Simulation summary

Within r2SCAN, an In atom (bonded to 5 O; 3.54 Å from the defect) at an O vacancy holding one H (charge -1; as H on metal; the missing O was bonded to 1 In, 1 Ga and 1 Zn; nearest metals Ga at 1.4 Å, In at 1.7 Å, Zn at 2.2 Å, Zn at 3.3 Å and In at 3.5 Å) in amorphous InGaZnO4 (remark: not checked against measurements; a learned potential made the glass; metals trap two of the electrons, and in HSE06 such forms are almost never as stable as charge +1; without the cell's charged background, about 0.2 eV higher per unit of positive charge; with the core hole its sign may differ) is found to have an initial-state In 1s core-level shift (CLS) from the mean In binding energy in the defect-free film of 0.00 eV and an initial-state In 1s core-level binding energy shift relative to the same atom in the defect-free structure of 0.17 eV.